DFT results

[PET-MAD-S 1.6 (machine-learned potential)] hexagonal AlLi (P-6m2): lowest optical phonon at the zone centre (negative if imaginary) = 203.5 cm⁻¹
[optB88-vdW] cubic LaTiO3 (Pm-3m), -1.2% biaxial strain in the (001) plane: density of states within about 0.2 eV of the Fermi level = 0.421 states/eV per atom, energy relative to the unstrained cell = 3.798 meV/atom, mean in-plane stress, positive in tension = -4.313 GPa
[PET-OMAD-S (machine-learned potential)] trigonal Ta2Mo (P-3m1): lowest optical phonon at the zone centre (negative if imaginary) = 124.7 cm⁻¹
[DFT (r2SCAN)] B2 AuMg (Pm-3m): elastic constant C44 = 56.31 GPa, Poisson's ratio (Hill average) = 0.339, longitudinal speed of sound in a polycrystal = 3.601 km/s, transverse speed of sound in a polycrystal = 1.777 km/s, elastic Debye temperature = 228.7 K